Computed values

formula, symmetry, method, remark, highest optical phonon frequency at Γ [cm^-1]
AgCuIn4, I422, MACE-MPA-0 (machine-learned potential), without LO-TO splitting, 160